* AgIr2Mg3 (P4/mmm): PET-OMat-S (machine-learned potential) (remark: without LO-TO splitting) highest-frequency Γ mode without LO–TO splitting 347 1/cm
* HfLi2Pb2Rh2Ti (P-4m2): PBEsol+SOC cell volume per atom 16.2 Å³/atom